Relaxed structures from a DFT study of these cases:
- W on Zn's site with added H near the interface of amorphous Al2O3 on amorphous InGaZn4O7
- W on Zn's site near the interface of amorphous Al2O3 on amorphous InGaZn4O7

They can include metastable forms and reference structures, such as a clean host or a free molecule. Learned potentials proposed many of the starting structures, and made any amorphous part.

A periodic cell (Al52Ga11HIn11O155WZn43, charge +4, net moment 1 μB), relaxed in r2SCAN:
274
Lattice="11 0 0 0 11 0 0 0 25.5228" pbc="T T T"
O 2.163 0.327 0.03
Zn 3.55 4.407 0.034
Al 3.597 1.361 0.078
Zn 0.532 1.328 0.197
O 5.512 3.927 0.18
O 8.538 7.745 0.198
Al 10.681 4.577 0.373
Zn 2.24 6.976 0.406
Zn 10.503 7.898 0.368
Zn 5.091 8.647 0.401
Ga 6.64 0.507 0.505
In 7.529 5.815 0.649
O 6.989 9.735 0.612
O 3.218 8.852 0.81
Zn 8.597 2.336 1.407
O 2.99 5.587 1.457
O 6.018 7.191 1.475
O 3.881 1.893 1.749
O 10.399 1.573 1.846
O 6.843 1.385 2.117
O 7.724 4.011 2.076
O 0.904 7.585 2.066
In 7.74 8.456 2.141
In 5.654 3.195 2.232
O 10.84 4.468 2.184
Zn 4.455 6.499 2.386
Zn 1.368 5.688 2.598
Zn 2.357 8.89 2.621
O 8.761 6.648 2.651
Zn 10.665 10.905 2.789
O 9.504 9.379 3.006
Ga 3.011 0.93 3.083
O 1.627 10.658 3.069
Zn 0.327 2.759 3.171
O 4.824 4.848 3.369
Zn 10.449 7.653 3.406
In 8.957 4.806 3.62
O 3.776 7.873 3.641
O 6.939 9.574 3.703
Zn 6.264 0.536 3.766
O 4.359 10.916 3.829
O 2.103 2.355 3.965
O 5.34 2.427 4.322
Zn 5.225 8.94 4.409
O 1.949 5.401 4.49
In 3.439 3.805 4.706
Ga 8.629 10.014 4.657
O 10.258 0.155 4.823
O 10.191 3.335 4.754
Zn 5.734 5.705 4.819
O 0.884 8.293 4.76
O 9.897 6.271 5.136
Zn 2.571 7.265 5.056
Zn 1.012 10.239 5.113
O 7.533 4.927 5.232
O 7.628 0.502 5.362
O 6.324 7.316 5.582
Zn 4.27 0.48 5.709
Zn 9.356 1.633 5.842
In 0.369 4.802 5.785
In 6.451 3.092 5.945
Ga 8.097 6.796 5.909
O 8.82 8.664 5.936
O 2.403 0.217 6.152
O 4.783 4.503 6.197
O 5.074 9.717 6.206
Zn 1.332 1.696 6.527
In 10.723 7.881 6.49
O 1.849 3.548 6.711
O 3.191 7.672 6.851
Zn 6.593 10.784 6.89
O 5.354 1.489 7.086
O 8.084 2.603 7.141
Zn 5.188 8.035 7.137
O 0.73 9.44 7.312
Zn 2.723 9.59 7.39
O 10.656 1.545 7.482
O 0.565 6.156 7.458
O 8.658 6.793 7.745
Zn 4.676 5.051 8.021
Zn 2.316 6.729 8.268
Zn 10.947 10.819 8.361
Zn 9.654 2.918 8.479
O 5.598 6.75 8.527
Zn 4.12 1.094 8.604
Zn 6.875 2.187 8.622
Ga 1.942 3.681 8.581
O 6.769 9.903 8.577
O 3.858 10.196 8.836
Zn 10.217 5.741 8.902
In 8.226 8.523 8.86
Zn 7.223 5.645 9.013
O 5.895 3.952 9.088
O 3.07 5.025 9.15
O 2.611 2.122 9.234
O 8.74 4.524 9.33
O 0.323 3.94 9.402
O 9.463 10.071 9.518
O 1.169 10.596 9.892
O 5.588 1.432 9.975
O 8.525 2.063 9.965
O 2.644 7.483 10.013
Zn 5.837 10.451 10.246
O 10.583 7.082 10.283
Zn 5.544 7.481 10.329
O 7.562 7.225 10.408
In 2.931 9.532 10.592
Ga 8.709 0.39 10.681
Ga 5.442 3.11 10.717
In 1.593 1.331 10.886
Ga 8.483 3.654 11.042
Zn 3.481 5.399 11.109
Ga 1.2 7.199 11.112
Zn 10.746 9.642 11.053
Zn 0.413 4.415 11.318
O 4.899 9.037 11.314
O 10.298 0.521 11.641
Zn 9.07 6.981 11.627
O 7.296 10.721 11.571
O 6.801 3.927 11.655
O 3.209 0.313 11.793
O 9.612 4.897 11.858
O 5.029 6.295 11.87
O 4.102 3.527 11.972
O 1.274 8.801 11.983
O 1.742 5.704 12.123
O 0.773 2.714 12.181
O 9.479 8.731 12.526
Zn 6.618 5.55 12.659
O 8.513 2.315 12.873
Zn 7.756 9.494 12.929
Ga 10.246 1.789 12.97
Zn 4.791 7.928 12.986
Al 4.074 0.438 13.258
O 5.473 1.627 13.425
O 8.065 6.344 13.634
Zn 0.092 8.675 13.605
Zn 9.706 5.345 13.779
W 4.492 3.377 13.888
O 3.086 7.519 13.879
Ga 7.275 1.625 14.001
Al 2.005 6.099 14.007
O 3.061 1.688 14.117
Zn 1.335 2.884 14.137
O 6.442 8.48 14.086
O 2.855 4.393 14.202
O 0.251 6.776 14.174
O 4.239 10.028 14.336
O 0.175 1.225 14.375
O 5.935 4.362 14.353
O 10.638 3.889 14.463
O 7.294 10.79 14.584
O 1.298 9.663 14.793
Al 7.671 7.456 14.984
Al 2.887 8.901 14.959
H 3.104 1.559 15.079
Al 5.821 9.871 15.283
Al 0.373 10.99 15.543
O 7.815 1.9 15.804
O 9.181 7.837 15.833
O 4.311 2.986 15.885
O 1.793 5.923 15.874
Al 0.194 6.797 16.006
O 9.73 10.43 16.003
Al 8.169 0.201 16.133
Al 6.04 5.066 16.117
O 4.356 5.574 16.109
O 1.509 3.226 16.25
Al 10.801 3.887 16.191
Al 2.923 4.416 16.216
O 6.732 6.644 16.18
O 5.34 0.21 16.55
O 3.248 8.392 16.589
O 10.196 5.513 16.684
O 6.55 9.062 16.697
O 7.487 4.33 16.9
O 0.995 0.547 16.995
O 0.427 8.246 17.05
Al 9.806 8.975 17.027
Al 4.838 1.809 17.138
O 9.851 2.964 17.271
Al 7.984 2.651 17.5
Al 3.587 6.455 17.514
Al 1.609 2.005 17.588
Al 8.691 5.425 17.651
O 7.735 0.094 17.828
Al 6.465 7.575 17.825
Al 2 8.676 17.862
O 3.294 1.575 17.962
O 3.056 4.705 17.974
Al 6.1 10.334 18.036
O 6.138 2.546 18.106
O 5.117 6.539 18.435
O 7.835 6.68 18.539
O 2.468 7.202 18.646
O 9.491 9.465 18.69
O 2.287 10.075 18.849
O 1.074 2.959 18.947
O 5.884 8.872 19.044
O 8.76 1.971 19.099
Al 10.194 3.103 19.168
O 9.181 4.617 19.171
Al 8.957 0.202 19.303
O 5.15 0.268 19.333
Al 3.37 0.399 19.304
Al 2.519 4.202 19.576
Al 5.763 3.139 19.733
O 3.965 3.11 20.119
O 6.485 4.733 20.069
O 1.124 5.324 20.082
Al 5.212 5.956 20.115
O 0.74 8.444 20.115
Al 10.007 8.54 20.097
Al 8.175 5.665 20.22
O 10.681 0.301 20.26
Al 2.008 6.988 20.358
Al 1.2 10.175 20.434
O 9.323 7.035 20.501
O 3.579 5.59 20.634
Al 5.011 8.673 20.594
O 7.77 10.811 20.589
O 2.447 0.465 20.807
Al 6.143 0.392 20.948
O 10.526 3.056 20.984
O 3.29 8.357 20.995
O 5.958 2.127 21.16
O 5.869 7.204 21.185
Al 0.552 4.406 21.454
Al 10.754 1.451 21.706
O 9.553 9.22 21.683
O 5.274 10.021 21.66
Al 4.295 2.647 21.867
O 2.177 3.793 22.033
O 8.372 5.579 22.069
O 1.823 6.659 22.158
Al 9.036 7.322 22.236
Al 8.412 10.491 22.266
O 0.957 10.096 22.359
O 9.239 1.138 22.546
Al 3.283 5.354 22.523
Al 2.359 0.342 22.602
O 3.986 1.158 22.768
O 4.715 4.11 22.819
Al 2.964 8.089 22.777
O 6.825 0.351 22.983
O 1.078 1.635 22.963
O 10.78 4.838 22.998
O 7.628 7.977 23.017
Al 5.971 7.251 23.099
O 4.212 6.85 23.154
O 10.438 7.518 23.326
O 7.549 3.402 23.414
Al 8.957 4.594 23.374
Al 10.622 9.344 23.39
Al 5.051 10.584 23.408
O 3.248 9.868 23.513
Al 7.897 1.684 23.557
Al 0.822 6.365 23.688
Al 1.649 3.274 23.786
O 8.958 9.965 23.935
Al 6.036 4.24 24.003
O 2.28 5.098 24.097
O 5.748 8.892 24.113
O 6.526 5.905 24.217
O 1.943 7.872 24.261
Al 7.693 8.902 24.581
O 3.039 2.741 24.753
Al 2.123 9.581 25.044
O 5.033 0.435 25.11
O 0.406 3.167 25.134
O 0.297 9.561 25.104
O 9.065 4.727 25.165
O 8.008 1.486 25.283
O 0.341 6.138 25.452

A periodic cell (Al52Ga11HIn11O155WZn43, charge +4, net moment 1 μB), relaxed in r2SCAN:
274
Lattice="11 0 0 0 11 0 0 0 25.5228" pbc="T T T"
Zn 3.547 4.403 0.038
O 2.153 0.318 0.05
Al 3.583 1.355 0.102
Zn 0.522 1.32 0.191
O 5.508 3.918 0.182
O 8.532 7.736 0.2
Al 10.677 4.572 0.376
Zn 2.234 6.969 0.406
Zn 10.497 7.894 0.364
Zn 5.086 8.644 0.399
Ga 6.634 0.503 0.508
In 7.523 5.807 0.644
O 6.985 9.731 0.609
O 3.214 8.846 0.814
Zn 8.589 2.338 1.41
O 2.98 5.582 1.462
O 6.013 7.184 1.472
O 10.394 1.575 1.846
O 3.846 1.902 1.777
O 6.827 1.384 2.121
O 7.725 4.013 2.085
O 0.9 7.584 2.068
In 7.732 8.451 2.135
In 5.651 3.197 2.235
O 10.839 4.468 2.188
Zn 4.445 6.503 2.38
Zn 1.361 5.692 2.607
Zn 2.355 8.886 2.622
O 8.759 6.654 2.667
Zn 10.664 10.903 2.774
O 9.498 9.385 2.986
Ga 2.995 0.922 3.111
O 1.618 10.65 3.077
Zn 0.311 2.76 3.169
O 4.82 4.851 3.358
Zn 10.44 7.657 3.405
In 8.956 4.81 3.634
O 3.771 7.871 3.646
O 6.924 9.578 3.686
Zn 6.239 0.541 3.775
O 4.344 10.92 3.855
O 2.066 2.327 4.042
O 5.33 2.44 4.326
Zn 5.229 8.928 4.419
O 1.95 5.396 4.499
Ga 8.615 10.023 4.628
In 3.442 3.806 4.696
O 10.251 0.164 4.808
O 10.202 3.336 4.764
Zn 5.728 5.718 4.805
O 0.871 8.28 4.766
O 9.893 6.255 5.147
Zn 2.569 7.271 5.066
Zn 0.989 10.219 5.119
O 7.522 4.94 5.239
O 7.614 0.498 5.357
O 6.3 7.322 5.595
Zn 4.245 0.455 5.747
Zn 9.344 1.631 5.828
In 0.377 4.804 5.805
Ga 8.08 6.818 5.902
O 8.81 8.664 5.882
In 6.429 3.107 5.958
O 2.371 0.207 6.162
O 4.773 4.521 6.177
O 5.087 9.718 6.206
Zn 1.292 1.737 6.329
In 10.69 7.874 6.488
O 1.862 3.542 6.742
O 3.178 7.702 6.862
Zn 6.595 10.774 6.89
O 5.33 1.488 7.105
O 8.092 2.598 7.11
Zn 5.182 8.067 7.176
O 0.673 9.445 7.312
O 10.684 1.576 7.444
Zn 2.658 9.603 7.416
O 0.555 6.167 7.465
O 8.669 6.854 7.736
Zn 4.679 5.084 7.99
Zn 2.299 6.73 8.25
Zn 9.669 2.936 8.446
Zn 10.944 10.866 8.351
Zn 6.9 2.118 8.57
Ga 1.954 3.636 8.612
O 5.593 6.764 8.55
O 6.759 9.877 8.575
Zn 4.088 1.105 8.655
O 3.831 10.205 8.827
Zn 7.252 5.691 8.949
Zn 10.238 5.761 8.92
In 8.29 8.578 8.9
O 5.95 3.953 8.966
O 3.069 5.041 9.099
O 8.754 4.558 9.282
O 0.328 3.943 9.405
O 2.683 2.197 9.473
O 9.466 10.167 9.556
O 8.526 2.103 9.939
O 1.167 10.564 9.872
O 5.619 1.439 9.961
O 2.617 7.467 10.033
O 10.537 7.126 10.291
Zn 5.888 10.467 10.267
O 7.607 7.249 10.396
Zn 5.644 7.515 10.357
Ga 5.524 3.16 10.592
In 2.95 9.535 10.603
Ga 8.751 0.49 10.768
In 1.483 1.251 10.975
Ga 8.494 3.702 10.987
Zn 3.477 5.703 10.96
Ga 1.139 7.238 11.132
Zn 10.726 9.703 11.089
Zn 0.472 4.408 11.319
O 4.923 9.05 11.307
H 3.309 3.073 11.495
O 6.804 3.975 11.596
O 7.338 10.734 11.582
O 10.37 0.675 11.667
Zn 9.049 7 11.683
O 3.177 0.272 11.838
O 4.101 3.543 11.806
O 9.652 4.869 11.84
O 5.052 6.318 11.877
O 1.264 8.835 11.994
O 1.759 5.742 12.096
O 0.897 2.775 12.253
O 9.496 8.778 12.539
Zn 6.573 5.496 12.744
O 8.484 2.278 12.831
Zn 4.799 7.95 12.998
Zn 7.77 9.523 12.965
Ga 10.266 2 13.078
Al 4.049 0.451 13.314
O 5.51 1.587 13.454
O 8.093 6.338 13.597
Zn 0.1 8.678 13.626
Zn 9.728 5.292 13.764
O 3.083 7.527 13.872
Ga 7.282 1.616 14.009
O 3.175 1.832 13.988
W 4.426 3.28 13.97
Al 2.01 6.1 13.986
O 0.218 6.733 14.123
O 6.457 8.462 14.088
O 2.878 4.44 14.22
O 0.215 1.116 14.319
Zn 1.447 2.688 14.253
O 5.93 4.321 14.334
O 10.524 3.691 14.396
O 4.241 10.007 14.357
O 7.31 10.768 14.598
O 1.297 9.608 14.856
Al 7.685 7.424 14.973
Al 2.901 8.879 14.989
Al 5.832 9.859 15.289
Al 0.376 10.959 15.566
O 7.836 1.881 15.804
O 1.743 5.945 15.845
O 9.21 7.808 15.816
O 4.388 3.072 15.937
Al 0.129 6.788 15.969
O 9.73 10.394 16.008
Al 8.182 0.185 16.137
Al 10.744 3.816 16.132
Al 6.005 5.021 16.087
O 4.343 5.635 16.101
O 1.488 3.251 16.226
Al 2.889 4.49 16.201
O 6.765 6.589 16.168
O 5.354 0.19 16.554
O 10.132 5.451 16.567
O 3.248 8.36 16.621
O 6.559 9.032 16.698
O 7.444 4.284 16.915
O 0.924 0.578 17.022
Al 9.796 8.949 17.041
Al 4.83 1.789 17.122
O 0.402 8.194 17.076
O 9.837 2.927 17.269
Al 7.963 2.614 17.514
Al 3.611 6.491 17.526
Al 1.615 2.016 17.566
Al 8.661 5.387 17.612
O 7.737 0.086 17.831
Al 6.48 7.55 17.822
O 3.288 1.561 17.944
Al 1.972 8.645 17.879
O 3.043 4.731 17.956
Al 6.104 10.316 18.04
O 6.131 2.49 18.124
O 5.135 6.529 18.448
O 7.857 6.664 18.521
O 2.482 7.197 18.673
O 9.48 9.453 18.698
O 2.258 10.068 18.833
O 1.082 2.969 18.928
O 8.755 1.965 19.116
O 9.2 4.612 19.14
O 5.903 8.853 19.05
Al 10.199 3.09 19.154
O 5.129 0.232 19.335
Al 8.953 0.195 19.311
Al 3.353 0.384 19.286
Al 2.515 4.207 19.552
Al 5.757 3.127 19.73
O 3.956 3.115 20.104
O 6.495 4.718 20.064
O 1.13 5.317 20.093
Al 5.221 5.943 20.127
O 0.737 8.434 20.118
Al 10.004 8.53 20.102
Al 8.194 5.647 20.203
O 10.672 0.29 20.264
Al 2.015 6.98 20.373
Al 1.19 10.168 20.43
O 9.321 7.026 20.501
O 3.584 5.587 20.643
Al 5.016 8.665 20.597
O 7.758 10.808 20.593
O 2.441 0.456 20.798
Al 6.125 0.383 20.941
O 10.536 3.043 20.974
O 3.292 8.354 21.005
O 5.934 2.115 21.159
O 5.868 7.195 21.196
Al 0.564 4.386 21.456
Al 10.748 1.442 21.707
O 9.544 9.212 21.685
O 5.275 10.01 21.669
Al 4.267 2.647 21.858
O 2.189 3.774 22.045
O 8.379 5.56 22.061
O 1.826 6.651 22.167
Al 9.03 7.306 22.235
Al 8.402 10.486 22.267
O 0.952 10.088 22.356
O 9.233 1.132 22.548
Al 3.286 5.347 22.53
Al 2.354 0.333 22.597
O 3.975 1.154 22.765
O 4.712 4.102 22.819
Al 2.965 8.085 22.785
O 6.818 0.346 22.998
O 1.071 1.624 22.968
O 10.786 4.82 22.999
O 7.627 7.96 23.024
Al 5.968 7.243 23.103
O 4.21 6.843 23.166
O 10.435 7.507 23.324
O 7.548 3.392 23.416
Al 8.959 4.58 23.372
Al 10.615 9.335 23.385
Al 5.045 10.586 23.413
O 3.242 9.866 23.52
Al 7.894 1.675 23.564
Al 0.82 6.356 23.69
Al 1.647 3.265 23.794
O 8.952 9.957 23.934
Al 6.033 4.227 24.002
O 2.279 5.091 24.104
O 5.745 8.887 24.114
O 6.523 5.892 24.216
O 1.938 7.868 24.265
Al 7.688 8.896 24.581
O 3.033 2.732 24.766
Al 2.116 9.577 25.048
O 5.02 0.434 25.125
O 0.402 3.161 25.139
O 0.289 9.556 25.101
O 9.063 4.719 25.164
O 8.006 1.481 25.291
O 0.335 6.133 25.453

A periodic cell (Al52Ga11HIn11O155WZn43, charge +4, net moment 1 μB), relaxed in r2SCAN:
274
Lattice="11 0 0 0 11 0 0 0 25.5228" pbc="T T T"
Zn 3.55 4.404 0.037
O 2.156 0.317 0.054
Al 3.586 1.355 0.091
Zn 0.524 1.322 0.176
O 5.511 3.923 0.178
O 8.532 7.735 0.198
Al 10.675 4.576 0.381
Zn 2.244 6.959 0.393
Zn 10.497 7.897 0.374
Zn 5.088 8.643 0.398
Ga 6.64 0.505 0.501
In 7.519 5.81 0.636
O 6.989 9.734 0.607
O 3.214 8.839 0.807
Zn 8.593 2.345 1.402
O 2.989 5.586 1.465
O 6.015 7.188 1.474
O 10.402 1.588 1.841
O 3.866 1.907 1.763
O 6.832 1.391 2.111
O 7.732 4.021 2.081
O 0.9 7.588 2.092
In 7.737 8.454 2.131
In 5.661 3.207 2.228
O 10.842 4.472 2.194
Zn 4.451 6.508 2.387
Zn 1.367 5.697 2.605
Zn 2.368 8.884 2.609
O 8.758 6.664 2.673
Zn 10.674 10.906 2.734
O 9.516 9.392 2.964
O 1.639 10.663 3.05
Ga 3.016 0.942 3.095
Zn 0.321 2.76 3.177
O 4.834 4.861 3.366
Zn 10.447 7.665 3.433
In 8.967 4.819 3.627
O 3.784 7.886 3.646
O 6.939 9.598 3.677
Zn 6.245 0.559 3.766
O 4.345 10.935 3.87
O 2.09 2.336 4.032
O 5.352 2.452 4.318
Zn 5.247 8.941 4.407
O 1.969 5.416 4.496
Ga 8.646 10.044 4.598
In 3.455 3.817 4.703
O 10.287 0.177 4.789
O 10.21 3.347 4.768
Zn 5.758 5.713 4.812
O 0.899 8.33 4.805
Zn 1.044 10.266 5.032
O 9.926 6.289 5.126
Zn 2.584 7.287 5.071
O 7.554 4.949 5.249
O 7.652 0.526 5.318
O 6.337 7.332 5.566
Zn 4.237 0.43 5.764
Zn 9.37 1.641 5.818
In 0.389 4.824 5.791
O 8.851 8.687 5.846
In 6.452 3.112 5.95
Ga 8.121 6.851 5.884
O 2.357 0.17 6.204
O 4.791 4.523 6.192
O 5.116 9.717 6.21
Zn 1.321 1.729 6.411
In 10.72 7.912 6.515
O 1.862 3.554 6.728
Zn 6.646 10.783 6.833
O 3.211 7.705 6.862
O 5.35 1.48 7.091
O 8.089 2.583 7.121
Zn 5.214 8.033 7.129
O 10.68 1.553 7.454
O 0.581 6.164 7.458
Zn 2.678 9.577 7.465
O 0.711 9.337 7.554
O 8.718 6.901 7.721
Zn 4.658 5.054 8.023
Zn 2.311 6.77 8.274
Zn 9.672 2.944 8.419
Zn 0 10.879 8.406
O 5.598 6.748 8.527
O 6.852 9.873 8.501
Zn 4.101 1.184 8.613
Zn 6.872 2.159 8.596
Ga 1.939 3.695 8.599
Zn 7.236 5.721 8.931
Zn 10.251 5.787 8.905
In 8.357 8.576 8.948
O 3.865 10.26 8.876
O 5.891 3.918 9.021
O 3.051 5.074 9.144
O 8.738 4.594 9.209
O 2.662 2.202 9.345
O 0.309 3.947 9.407
O 9.473 10.199 9.627
O 8.517 2.147 9.927
O 5.637 1.402 10.008
O 2.591 7.569 10.003
Zn 5.679 10.349 9.953
O 1.201 10.706 9.953
O 10.507 7.123 10.308
Zn 5.572 7.472 10.346
O 7.577 7.269 10.401
Ga 5.453 3.132 10.674
In 2.912 9.582 10.664
Ga 8.81 0.566 10.755
Ga 8.479 3.779 10.908
In 1.62 1.412 11.012
Zn 3.47 5.421 11.114
Ga 1.146 7.259 11.092
Zn 10.781 9.827 11.157
Zn 0.455 4.425 11.328
O 4.924 9.067 11.283
O 6.822 3.983 11.571
O 7.299 10.776 11.554
O 10.363 0.743 11.699
Zn 9.027 7.045 11.701
H 6.706 0.502 11.817
O 9.634 4.865 11.83
O 3.17 0.297 11.921
O 4.117 3.579 11.9
O 5.016 6.331 11.868
O 1.234 8.838 12.008
O 1.73 5.767 12.089
O 0.877 2.821 12.306
O 9.452 8.861 12.524
Zn 6.558 5.511 12.707
O 8.425 2.174 12.867
Zn 4.762 7.95 12.987
Ga 10.23 2.046 13.127
Zn 7.776 9.544 13.076
Al 4.03 0.482 13.396
O 5.533 1.573 13.358
O 8.075 6.377 13.565
Zn 0.06 8.688 13.628
W 4.421 3.33 13.824
Zn 9.681 5.296 13.758
O 3.042 7.546 13.863
Al 1.97 6.117 13.971
Ga 7.237 1.689 14.124
O 0.162 6.752 14.101
O 6.421 8.463 14.096
O 3.245 1.844 14.186
O 2.886 4.466 14.195
O 0.213 1.128 14.328
Zn 1.479 2.657 14.254
O 5.906 4.361 14.262
O 10.445 3.683 14.395
O 4.214 10.005 14.383
O 7.268 10.78 14.616
O 1.26 9.612 14.86
Al 7.618 7.384 14.994
Al 2.863 8.881 14.997
Al 5.793 9.851 15.31
Al 0.353 10.969 15.575
O 1.672 5.926 15.805
O 9.146 7.814 15.82
O 7.821 1.865 15.873
O 4.591 3.22 15.981
Al 0.079 6.786 15.951
O 9.707 10.393 16.013
Al 10.733 3.827 16.12
Al 5.883 4.907 16.09
O 4.284 5.723 16.067
Al 8.152 0.163 16.169
O 1.49 3.266 16.198
Al 2.889 4.528 16.165
O 6.728 6.5 16.174
O 10.077 5.452 16.541
O 5.358 0.205 16.559
O 3.203 8.37 16.629
O 6.503 8.994 16.697
O 7.398 4.248 16.922
O 0.913 0.59 17.025
Al 9.763 8.94 17.042
Al 4.856 1.838 17.103
O 0.365 8.18 17.07
O 9.846 2.93 17.267
Al 1.623 2.031 17.538
Al 3.594 6.511 17.528
Al 7.961 2.626 17.559
Al 8.599 5.38 17.584
Al 6.447 7.513 17.813
O 7.718 0.024 17.855
O 3.3 1.575 17.91
O 3.024 4.746 17.93
Al 1.93 8.644 17.889
Al 6.071 10.297 18.05
O 6.15 2.448 18.181
O 5.111 6.503 18.456
O 7.834 6.657 18.528
O 2.461 7.199 18.677
O 9.483 9.442 18.705
O 2.234 10.077 18.828
O 1.092 2.972 18.912
O 5.876 8.829 19.049
O 8.775 1.938 19.109
Al 10.206 3.088 19.139
O 9.168 4.593 19.116
O 5.102 0.206 19.347
Al 8.945 0.172 19.318
Al 3.334 0.397 19.266
Al 2.506 4.209 19.522
Al 5.746 3.123 19.753
O 3.94 3.12 20.1
O 6.485 4.713 20.083
O 1.127 5.308 20.094
Al 5.212 5.938 20.137
O 0.736 8.432 20.116
Al 10.004 8.518 20.104
Al 8.19 5.638 20.194
O 10.665 0.278 20.274
Al 2.012 6.974 20.377
Al 1.185 10.169 20.429
O 9.325 7.012 20.498
O 3.572 5.59 20.647
Al 5.001 8.665 20.6
O 7.743 10.804 20.601
O 2.434 0.462 20.794
Al 6.104 0.376 20.936
O 10.541 3.039 20.961
O 3.279 8.355 21.008
O 5.904 2.104 21.177
O 5.855 7.195 21.203
Al 0.57 4.375 21.456
Al 10.738 1.439 21.704
O 9.536 9.203 21.684
O 5.268 10.004 21.68
Al 4.228 2.65 21.863
O 2.194 3.761 22.058
O 8.379 5.554 22.059
O 1.817 6.646 22.17
Al 9.023 7.3 22.231
Al 8.393 10.48 22.269
O 0.952 10.078 22.359
O 9.224 1.131 22.543
Al 3.281 5.35 22.534
Al 2.345 0.33 22.594
O 3.956 1.155 22.779
O 4.703 4.103 22.82
Al 2.955 8.087 22.786
O 6.813 0.339 23.012
O 1.057 1.62 22.974
O 10.789 4.809 23
O 7.623 7.959 23.023
Al 5.961 7.246 23.102
O 4.2 6.847 23.173
O 10.427 7.501 23.325
O 7.545 3.392 23.415
Al 8.959 4.577 23.37
Al 10.611 9.329 23.385
Al 5.041 10.584 23.416
O 3.239 9.863 23.524
Al 7.887 1.674 23.56
Al 0.812 6.355 23.691
Al 1.638 3.267 23.799
O 8.953 9.955 23.934
Al 6.03 4.228 23.994
O 2.273 5.096 24.111
O 5.744 8.884 24.118
O 6.518 5.894 24.213
O 1.926 7.87 24.264
Al 7.686 8.894 24.578
O 3.024 2.737 24.773
Al 2.113 9.577 25.046
O 5.021 0.431 25.125
O 0.397 3.165 25.144
O 0.285 9.558 25.106
O 9.063 4.722 25.163
O 8.014 1.483 25.287
O 0.335 6.138 25.463
